Simulation summary

[rev-vdW-DF2//r²SCAN+rVV10] HfF₄ surface with (100) orientation, reaction Hf* + 4 F* + SiCl4(g) → Hf vacancy + HfF3Cl(g) + SiFCl3(g) at a top Hf atom (originally bonded to 6 F), 1.52 nm² cell (remark: r2SCAN+rVV10 missed its lab check on which materials etch): energy change of the overall reaction per etched atom = 2.42 eV